Computed values

| Compound | Space group | Theory | Formation energy from the elements [eV/atom] |
|---|---|---|---|
| TaNb2C2 | R-3m | DFT (r2SCAN) | -0.65 |
| Bi3Te4 | R-3m, rhombohedral | r²SCAN+rVV10 | -0.19 |
| InAuAg6 | P-6m2, hexagonal | DFT (r2SCAN) | -0.05 |
| Sc3GeS2 | Immm, orthorhombic | DFT (r2SCAN) | -1.76 |